First-principles data

* Mo2SSe3, 2D sheet: DFT (LDA) (remark: doubtful) electron affinity 3.7 eV
* MgHgO2 (P3m1): DFT-PBE lowest optical phonon at the zone centre (negative if imaginary) 46.38 cm⁻¹
* WSi3O8 (C2), -1% uniaxial strain along [001]: DFT-PBEsol volume 16 Å³ per atom
* KYTiO4 (P4/nmm): MACE-MPA-0 (machine-learned potential) volume 14 Å³ per atom
* In4TeSeS2 (P3m1), +2% biaxial strain parallel to (0001): MACE-MPA-0+D3(BJ) (machine-learned potential) volume 31 Å³ per atom
* TiS (Cmcm): revPBE (remark: doubtful: it includes the strain energy of another functional's geometry) energy of formation -1.3 eV per atom [measured: TiS (P63/mmc): formation enthalpy -65 kcal/mol (298 K)]
* AlN (F-43m): DFT-PBE theoretical band gap 3.3 eV [measured: band gap 5.34 eV (zincblende)]
* CrTiWN3 (P-3m1): PET-OMat-S (machine-learned potential) shear modulus (Hill average) 87.57 GPa, Young's modulus (Hill average) 238.4 GPa, elastic constant C11 435.9 GPa, elastic constant C12 191.8 GPa, elastic constant C13 237.3 GPa, elastic constant C33 375.1 GPa
* HfZr3Si4 (Pm): DFT (LDA) density of states within about 0.4 eV of the Fermi level 0.293 states/eV per atom
* CuPt-ordered Ga2PAs (R3m): GFN1-xTB (tight binding) volume 23 Å³ per atom
* Mg3Hf2O7 (Cmc21), +3% biaxial strain parallel to (001): DFT-PBEsol hole mass (harmonic mean over directions) 0.880 m_e, energy relative to the unstrained cell 16.42 meV/atom, mean in-plane stress, positive in tension 7.652 GPa
* Pb2TeS (Imma): DFT-PBE volume 32 Å³ per atom